S2Sc2Se (space group Immm), -1% uniaxial strain along [001] by LDA => strain-induced change in total energy 0.507 meV per atom, tension-positive uniaxial stress -0.672 GPa
intermetallic ZrNbSn (space group I4/mmm) by LDA => heat of formation -0.46 eV per atom
B2 WMo (space group Pm-3m) by LDA (VWN) => DOS near EF (about ±0.2 eV) 0.532 states/eV per atom, Fermi velocity averaged over the Fermi surface 6.346 10⁵ m/s
MoSi (space group P4/nmm) by PBEsol => atomic volume 13.8 Å³ per atom
1T-SiTe2, -2% uniaxial strain along [11-20] by optB88-vdW => DOS near EF (about ±0.2 eV) 0.470 states/eV per atom, Fermi velocity averaged over the Fermi surface 4.837 10⁵ m/s, strain-induced change in total energy 1.587 meV per atom, tension-positive uniaxial stress -1.109 GPa
calcium palladium platinum germanide (Ca2PdPtGe6) (space group Amm2) by HSE06 => DOS near EF (about ±0.4 eV) 0.278 states/eV per atom
Zn6S5Te (space group Cm), -1% uniaxial strain along [010] by PBEsol (remark: without LO-TO splitting) => highest Γ-point phonon frequency 337 cm⁻¹
intermetallic NbCu2Al (space group P6_3/mmc) by PBEsol => DOS near EF (about ±0.2 eV) 0.315 states/eV per atom, Voigt–Reuss–Hill shear modulus 78.04 GPa, isotropic Young's modulus in the Voigt–Reuss–Hill (VRH) scheme 202.4 GPa, stiffness matrix element C11 266.3 GPa, stiffness matrix element C12 133.1 GPa, stiffness matrix element C13 97.66 GPa
hafnium sulfide (HfS3) (space group P2_1/m) by PET-OMat-S+D3(BJ) (machine-learned potential) => atomic volume 19.8 Å³ per atom
tin mercury lead sulfide (Sn3HgPb2S6) (space group P-31m) by PBEsol => DOS near EF (about ±0.4 eV) 0.262 states/eV per atom, Γ-point frequency of the computational cell's topmost phonon branch 217.6 cm⁻¹
C4Si3Zr (space group R3m) by r2SCAN => density 3.944 g/cm^3, average nearest-neighbor distance 1.923 Å, lattice parameter a 3.184 Å, unit-cell parameter c 32.16 Å, mean distance d_avg of the 4 nearest atoms from the Zr site 2.131 Å
Hg2MgSSe2 (space group Immm) by HSE06 => atomic volume 21.9 Å³ per atom
tantalum selenide (Ta2Se3) (space group P2_1/m), -2.4% biaxial strain in the (100) plane by mBEEF => DOS near EF (about ±0.2 eV) 0.355 states/eV per atom
ordered CaCuP0.5As0.5 (space group P-6m2), +1.6% uniaxial strain along [1-100], other dimensions held by MACE-MPA-0 (machine-learned potential) => lowest zone-center optical phonon frequency (negative if imaginary) 81.33 cm⁻¹
Sr2GeSe4 (space group Ama2), -2.25% biaxial strain in the (001) plane by r2SCAN => static dielectric constant ε0 10.9
magnesium indium aluminum selenide (MgInAlSe4) (space group I-4), +1.5% biaxial strain in the (110) plane by PBEsol (remark: without LO-TO splitting) => highest Γ-point phonon frequency 358 cm⁻¹
intermetallic HfNiGa (space group I4mm) by MACE-MPA-0 (machine-learned potential) => heat of formation -0.43 eV per atom
H4IK5 (space group Immm) by PBEsol (remark: doubtful) => direction-averaged hole mass mh (harmonic mean) 3.927 m0
RbTlIn2Cl4 (space group P2/m) by PBEsol => Debye temperature derived from elastic moduli 134.0 K
ordered Rb0.5Na0.5InSi (space group P4mm) by vdW-DF2 => DOS near EF (about ±0.2 eV) 0.293 states/eV per atom
Ni3Sn-type LaAl3 (space group P63/mmc) by r2SCAN => atomic volume 22.5 Å³ per atom
sodium zinc antimonide (Na4ZnSb2) (space group R-3m) by PBEsol => theoretical band-gap energy 0.70 eV
CuAgHgSiTe4 (space group I-4) by HISS => theoretical band-gap energy 1.01 eV
lead aluminum sulfide (PbAl2S4) (space group I422) by PBEsol+SOC => heat of formation -0.91 eV per atom